RPBE//r2SCAN+rVV10 gives the reaction Ca* + 2 F* + H(Me2amd)(g) → Ca vacancy + CaF(Me2amd)(g) + HF(g) (Me2amd = N,N'-dimethylacetamidinate) at a top Ca atom (originally bonded to 7 F) on CaF2(111) slab (1.52 nm^2 surface supercell) (remark: r2SCAN+rVV10 missed its lab check on which materials etch) a total reaction energy per atom removed of 5.13 eV.
r2SCAN+rVV10 predicts that the reaction Sc* + 3 CH3COOH(g) → Sc vacancy holding 3 H + Sc(CH3COO)3(g) at a top Sc atom (originally bonded to 5 O) on clean Sc2O3(111) slab with the bixbyite structure (1.67 nm^2 surface supercell) (remark: this method missed its lab check on which materials etch) has a total reaction energy per atom removed of -0.81 eV.